formula, space group, functional, result
AgBi3O6, Cmc21, r²SCAN, NN Ag–O separation 2.11 Å; NN Bi–O separation 2.21 Å
tetragonal Ca4BiSbS, I4mm, r²SCAN+rVV10 shifted to the HSE06 gap, "refractive index at 589 nm (E ⊥ c) 4.05; n (E ∥ c, λ = 589 nm) 3.51"
Gd2GeMoO8, I-4, r²SCAN, cell volume per atom 12 Å^3/atom
orthorhombic Sr5Ge2P6, Pbam, r²SCAN+rVV10, DOS effective mass md* of the conduction band 0.28 m_0; effective DOS Nc (T = 300 K) 3.7e+18 cm^-3; energy separation between the two lowest conduction bands 0.20 eV; valence-band hole effective mass 0.58 m_0; effective hole mass for density of states calculations 2.5 m_0; effective DOS Nv (T = 300 K) 1e+20 cm^-3
Fe5Ir, Cmmm, r²SCAN, magnetization 2.30 T; spin polarization at EF -40 %
monoclinic Ce(OH)2Cl, P21/m, r²SCAN+U, Bader volume averaged over Ce sites 17.6 Å³; Bader volume averaged over O sites 13.8 Å³; Bader volume averaged over H sites 2.6 Å³; Bader volume averaged over Cl sites 28.3 Å³
orthorhombic AgGa(SeO3)2, Pnma, HSE06, calculated band gap Eg 4.9 eV
monoclinic Bi2Sb3, Cm, r²SCAN+rVV10, cell volume per atom 33 Å^3/atom